Crystal; Method; Remark; Minimum Nb-Nb internuclear distance [Å]
Σ37 (743)[-111] symmetric tilt grain boundary in bcc Nb; r²SCAN; may depend on the cell's size; 2.56